Computed values

Crystal & Symmetry & Case & Theory & Remark & Formation energy [eV atom⁻¹] & measured \\
\hline
GeAl$_{2}$ & P$\bar{3}$m1, #164 & - & PET-MAD-S 1.6 (machine-learned potential) & - & 0.20 & - \\
Pd$_{2}$GeSi & P2$_{1}$, #4 & - & DFT (PBEsol) & - & -0.43 & - \\
stishovite (SiO$_{2}$) & - & - & DFT (r2SCAN) & - & -2.88 & formation enthalpy -874.4 kJ/mol (stishovite, 298 K) \\
Y$_{2}$Sc$_{2}$InN$_{5}$ & P1, #1 & P1 order with 63% unlike pairs & MACE-MPA-0 (machine-learned potential) & - & -1.38 & - \\
Ge$_{2}$Si$_{5}$ & Imma, #74 & - & PET-OMat-S (machine-learned potential) & - & 0.01 & - \\
CuGeO$_{2}$ & P4/nmm, #129 & - & DFT-LDA & doubtful: it includes the strain energy of another functional's geometry & -0.86 & - \\
Ge$_{4}$Se$_{3}$Te & Pm, #6 & - & rev-vdW-DF2 & - & -0.19 & - \\
Y3Fe4Co9B2 & P6/mmm & - & DFT (PBE) & - & -0.26 & - \\